DFT results

- AgCdVSO3 in P1: r2SCANh computed band gap 2.99 eV
- Pb2GeSiSe8 in C2/m: r²SCAN computed band gap 0.00 eV
- HgBe3S3Se in R3m, -1% uniaxial strain along [11-20]: HSE computed band gap 2.16 eV
- LaSc2Al3 in P4/mmm: GGA-PBEsol computed band gap 0.00 eV
- RbAgInF6 in C2: r²SCAN computed band gap 0.00 eV
- CoPt3 in C2/m, +3.6% biaxial strain in the (001) plane, other dimensions held: HSE12s computed band gap 0.00 eV
- SrMgSn2Al in I-4m2: HSE12 computed band gap 0.00 eV
- TiPdP in P-62m: GGA-PBEsol computed band gap 0.00 eV
- Fe2As2O7 in C2/m: GGA-PBEsol (remark: doubtful) computed band gap 0.00 eV
- In2SbGaAlAs5 in Cm, +4.5% uniaxial strain along [001], other dimensions held: GLLB-SC computed band gap 0.63 eV
- SnSi9 in I-4: HSE computed band gap 1.14 eV
- Mo4S7Te in R3m: WC computed band gap 0.00 eV
- Ba2CdF6 in P-3m1: DD-RSH-CAM computed band gap 10.69 eV
- Mg3SSe2 in Immm, (001) biaxial strain, ε = -2%: HSE computed band gap 2.69 eV
- InN in F-43m, +2% uniaxial strain along [110]: HSEsol computed band gap 0.32 eV; vs observed: unstrained InN (zincblende, F-43m): band gap = 0.61 eV (direct)
- SnPbGe4S2Te4 in Cm: r²SCAN computed band gap 0.71 eV
- PtCu2Zn3 in P4/mmm: GGA-PBEsol computed band gap 0.00 eV
- Cd6HfO8 in Fm-3m, using the Ca6HfO8 cell parameters: HSE computed band gap 1.41 eV
- CdAl3N in Pm-3m, using the CdSc3N cell parameters: HISS computed band gap 0.00 eV
- SnSi7 in I-42m, under biaxial strain of -3% in the (001) plane, other dimensions fixed: HSE computed band gap 0.74 eV
- TlAlPAs in P-4m2: DSH computed band gap 0.89 eV
- NaLi2S9 in Imm2: HSEsol computed band gap 0.00 eV
- α-tungsten trioxide in P4/nmm, (100) biaxial strain, ε = -3.6%: GGA-PBEsol (remark: doubtful: the cell's symmetry or starting geometry may have kept it from a lower structure) computed band gap 0.50 eV; vs observed: unstrained WO3 (P21/c): band gap = 2.7 eV
- Ti2MoAu in P4/mmm: mBEEF computed band gap 0.00 eV